Computed values

ordered Zr₀.₅Ti₀.₅Al₃ (P-6m2, No. 187)
functional: HSE06
cell volume per atom: 16 A^3/atom

S₂SeTeZr₂ (P3m1, No. 156), (0001) biaxial strain, ε = +1.5%
functional: HSE06+D3(BJ)
N(E) within ~0.2 eV of EF: 0.157 states/eV per atom
strain energy: 4.784 meV atom⁻¹
average in-plane stress (tensile positive): 2.104 GPa

lithium iron chloride LiFeCl₆ (P-1, No. 2)
functional: optPBE-vdW
largest local spin magnetic moment μ_spin: 2.104 μB

barium zinc oxide BaZn₃O₄ (Cmmm, No. 65)
functional: N12
calculated lowest direct bandgap: 0.724 eV